First-principles data

Compound & Space group & Method & Result \\
\hline
monoclinic Ba$_{2}$SrPbTe$_{4}$ & P2/m, monoclinic & r2SCAN & mean distance from Te to its 6 nearest neighbours 3.425 Å \\
monoclinic Ba$_{6}$Se$_{3}$TeS$_{2}$ & C2/m, monoclinic & HSE06 & mean distance from Te to its 6 nearest neighbours 3.416 Å; mean distance from S to its 6 nearest neighbours 3.268 Å \\